{"formula": "AcHClI", "sg": "No. 160", "xc": "r2SCAN+D3(BJ)", "formation energy [eV per atom]": -1.96}
{"formula": "PdCoLa₂Ge₄Si₂", "sg": "No. 99", "case": "1:1 superlattice", "xc": "PET-OMat-S (machine-learned potential)", "formation energy [eV per atom]": -0.65}
{"formula": "MoVGe₄", "sg": "No. 67", "case": "2:2 superlattice", "xc": "DFT-HSE06", "formation energy [eV per atom]": -0.15}
{"formula": "AlB2-type hafnium diboride", "sg": "No. 191", "xc": "RPA@r2SCAN", "formation energy [eV per atom]": -1.03, "experiment": "formation enthalpy -329 kJ/mol (298 K)"}
{"formula": "WB2", "sg": "R-3m", "xc": "RPA@r2SCAN", "formation energy [eV per atom]": -0.32}
{"formula": "Ti₂Si", "sg": "No. 140", "xc": "DFT-r2SCAN", "formation energy [eV per atom]": -0.72}
{"formula": "AuNi₃", "sg": "No. 12", "xc": "DFT-r2SCAN", "remark": "doubtful: it includes the strain energy of another functional's geometry", "formation energy [eV per atom]": 0.13}
{"formula": "Mg4Ag6InHg", "sg": "P21/m", "case": "2 + 2 superlattice", "xc": "DFT-PBEsol", "formation energy [eV per atom]": -0.20}
{"formula": "MoCrGe₂O₄", "sg": "No. 166", "case": "1:1 superlattice", "xc": "DFT-PBEsol", "formation energy [eV per atom]": -1.41}
{"formula": "PtNiO₄", "sg": "No. 164", "case": "1:1 superlattice", "xc": "r2SCAN+rVV10", "formation energy [eV per atom]": -0.66}
{"formula": "Sn₈CoMnOs₂", "sg": "No. 89", "case": "1:1 superlattice", "xc": "DFT-r2SCAN", "remark": "doubtful: it includes the strain energy of another functional's geometry", "formation energy [eV per atom]": 0.08}
{"formula": "ordered V₃Al₀.₅Ga₀.₅", "sg": "No. 200", "case": "1:1 superlattice", "xc": "DFT-PBEsol", "formation energy [eV per atom]": -0.16}
{"formula": "LaCoSiP", "sg": "P4/nmm", "xc": "PET-OMat-S (machine-learned potential)", "formation energy [eV per atom]": -0.95}
{"formula": "PtNiPd₂Si₂", "sg": "No. 25", "case": "3:3 superlattice", "xc": "DFT-r2SCAN", "formation energy [eV per atom]": -0.65}
{"formula": "zinc metasilicate", "sg": "No. 161", "xc": "DFT-PBEsol", "formation energy [eV per atom]": -2.18, "experiment": "ZnSiO3 (phase not stated): formation enthalpy -1260 kJ/mol (298 K)"}
{"formula": "Al₃CuPtRu", "sg": "No. 65", "case": "1:1 superlattice", "xc": "DFT-PBEsol", "formation energy [eV per atom]": -0.67}
{"formula": "ZrTiCl4Br4", "sg": "P-1", "case": "2 + 2 superlattice", "xc": "rev-vdW-DF2", "formation energy [eV per atom]": -1.72}
{"formula": "ZnAuSr", "sg": "No. 62", "xc": "SevenNet-l3i5 (machine-learned potential)", "formation energy [eV per atom]": -0.58}
{"formula": "InCdZn₂Ca₂Ba", "sg": "No. 166", "case": "2:2 superlattice", "xc": "DFT-r2SCAN", "formation energy [eV per atom]": -0.33}
{"formula": "ZnNi₂IrSc₂Hf₂", "sg": "No. 160", "case": "4:4 superlattice", "xc": "DFT-PBEsol", "formation energy [eV per atom]": -0.57}
{"formula": "Hg₂CuLa", "sg": "No. 63", "xc": "PET-MAD-S 1.6 (machine-learned potential)", "formation energy [eV per atom]": -0.29}
{"formula": "CuAlPt₂W₂", "sg": "No. 99", "case": "1:1 superlattice", "xc": "DFT-PBEsol", "formation energy [eV per atom]": -0.28}
{"formula": "BaKSb", "sg": "No. 194", "xc": "PET-OMAD-S+D3(BJ) (machine-learned potential)", "formation energy [eV per atom]": -0.87}
{"formula": "Y₆AsPTe₄", "sg": "No. 11", "case": "2:2 superlattice", "xc": "DFT-r2SCAN", "formation energy [eV per atom]": -1.70}
{"formula": "Zn₂Si", "sg": "No. 225", "xc": "DFT-r2SCAN", "formation energy [eV per atom]": 0.11}
{"formula": "HfRuGe", "sg": "P-6m2", "xc": "AM05", "formation energy [eV per atom]": -0.59}
{"formula": "VFeNiPt", "sg": "P4/mmm", "case": "1 + 1 superlattice", "xc": "DFT (LDA)", "remark": "doubtful", "formation energy [eV per atom]": -0.27}
{"formula": "HgGeSe", "sg": "No. 59", "xc": "optPBE-vdW", "remark": "doubtful: it relaxed to a cell whose proportions differ from the given one's by over 8%", "formation energy [eV per atom]": -0.15}
{"formula": "HfVNi2Ge2", "sg": "Pmm2", "case": "1 + 1 superlattice", "xc": "LAK", "remark": "doubtful: it includes the strain energy of another functional's geometry", "formation energy [eV per atom]": -0.34}
{"formula": "Sc₂Fe₆N", "sg": "No. 123", "xc": "MACE-MPA-0 (machine-learned potential)", "formation energy [eV per atom]": -0.10}
{"formula": "ZnAuPt₂Sr₂Ba₂", "sg": "No. 187", "case": "2:2 superlattice", "xc": "DFT-r2SCAN", "formation energy [eV per atom]": -0.65}
{"formula": "Zn₂Au", "sg": "No. 225", "xc": "DFT (LDA)", "remark": "doubtful: it includes the strain energy of another functional's geometry", "formation energy [eV per atom]": 0.09}